First-principles data

Li3AuS2 in Ibam, no. 72
functional: r2SCAN
average Bader charge of Li: 0.89 e
average Bader charge of Au: -0.07 e
average Bader charge of S: -1.30 e

Sn(OH)Cl3·3H2O in P21/c, no. 14, Sn-119 Mossbauer data
functional: r²SCAN+rVV10
isomer shift (IS) at the Sn site relative to CaSnO3 or SnO2: 0.34 mm/s
Mössbauer quadrupole splitting of tin: -0.39 mm/s
electric field gradient (EFG) V_zz at tin nuclei: 4.26 ×10²¹ V/m²
EFG asymmetry parameter η at the Sn site: 0.85

Y3MnInS7 in P63
functional: r2SCAN
ΔE_f: -1.8 eV atom⁻¹

Ta2VTe6 in C2/m, no. 12
functional: r²SCAN+rVV10
density of states at the Fermi energy: 0.21 per eV per atom

Ba2Sr2As2O in I4/mmm, no. 139
functional: r²SCAN+rVV10
number of electrons in occupied 2p states per O atom: 5.4
occupied O 2p band centre relative to the VBM: -3.02 eV

Ba5Zr2N6 in P-1, no. 2
functional: r2SCAN
energy separation between the two highest valence bands: 0.01 eV

Sc4BBr5 in C2/m, no. 12
functional: r2SCAN
average Bader charge of Sc: 1.59 e
average Bader charge of B: -2.52 e
average Bader charge of Br: -0.77 e

MnAl2Br2Cl6 in C2/m, no. 12
functional: r²SCAN+U+rVV10
pressure derivative of the band gap: -108 meV/GPa
calculated volume deformation potential of the band gap a_V: 1.02 eV
calculated V(∂E_g^dir/∂V): 0.88 eV
logarithmic derivative of the magnetic moment with respect to volume: 0.01
incompressibility K: 9.4 GPa